First-principles data

When La5InAl4 (P4/mmm) is calculated with r2SCAN (remark: metallic, and in good metals electrons carry most of the heat), the ratio of bulk modulus to shear modulus is 1.77, the longitudinal wave velocity is 4.09 km s⁻¹, the vt is 2.32 km s⁻¹, the Debye-averaged speed of sound is 2.58 km s⁻¹, the ΘD is 252 K and the minimum lattice contribution to the thermal conductivity is 0.52 W m⁻¹ K⁻¹. We ran r2SCAN on Pd6PtAu2 (C2/m, monoclinic) (remark: metallic, and in good metals electrons carry most of the heat) and found that its ratio of bulk modulus to shear modulus is 3.64, its longitudinal wave velocity is 4.16 km s⁻¹, its vt is 1.87 km s⁻¹, its Debye-averaged speed of sound is 2.10 km s⁻¹, its ΘD is 251 K and its minimum lattice contribution to the thermal conductivity is 0.71 W m⁻¹ K⁻¹. When Y2Zn15Ga2 (R-3m, rhombohedral) is calculated with r2SCAN (remark: metallic, and in good metals electrons carry most of the heat), the ratio of bulk modulus to shear modulus is 1.48, the longitudinal wave velocity is 4.94 km s⁻¹, the vt is 2.95 km s⁻¹, the Debye-averaged speed of sound is 3.26 km s⁻¹, the ΘD is 388 K and the minimum lattice contribution to the thermal conductivity is 0.96 W m⁻¹ K⁻¹. When Sr2CuRhO5 (Cmc2_1, orthorhombic) is calculated with r2SCAN, the ratio of bulk modulus to shear modulus is 2.00, the longitudinal wave velocity is 5.27 km s⁻¹, the vt is 2.88 km s⁻¹, the Debye-averaged speed of sound is 3.22 km s⁻¹, the ΘD is 408 K and the minimum lattice contribution to the thermal conductivity is 1.1 W m⁻¹ K⁻¹. We ran r2SCAN on ScAg5Zn6 (Immm) (remark: metallic, and in good metals electrons carry most of the heat) and found that its ratio of bulk modulus to shear modulus is 3.92, its longitudinal wave velocity is 3.93 km s⁻¹, its vt is 1.71 km s⁻¹, its Debye-averaged speed of sound is 1.93 km s⁻¹, its ΘD is 228 K and its minimum lattice contribution to the thermal conductivity is 0.64 W m⁻¹ K⁻¹. We ran r2SCAN on Cu3TaTeS3 (R3m, rhombohedral) and found that its ratio of bulk modulus to shear modulus is 1.54, its longitudinal wave velocity is 3.74 km s⁻¹, its vt is 2.20 km s⁻¹, its Debye-averaged speed of sound is 2.44 km s⁻¹, its ΘD is 259 K and its minimum lattice contribution to the thermal conductivity is 0.58 W m⁻¹ K⁻¹. We ran r2SCAN on Y2MgPd9 (P4/mmm, tetragonal) (remark: metallic, and in good metals electrons carry most of the heat) and found that its ratio of bulk modulus to shear modulus is 2.93, its longitudinal wave velocity is 4.55 km s⁻¹, its vt is 2.20 km s⁻¹, its Debye-averaged speed of sound is 2.48 km s⁻¹, its ΘD is 289 K and its minimum lattice contribution to the thermal conductivity is 0.77 W m⁻¹ K⁻¹. We ran r2SCAN+rVV10 on SrCuPS4 (I-4, tetragonal) and found that its ratio of bulk modulus to shear modulus is 2.83, its longitudinal wave velocity is 4.10 km s⁻¹, its vt is 2.01 km s⁻¹, its Debye-averaged speed of sound is 2.26 km s⁻¹, its ΘD is 233 K and its minimum lattice contribution to the thermal conductivity is 0.54 W m⁻¹ K⁻¹.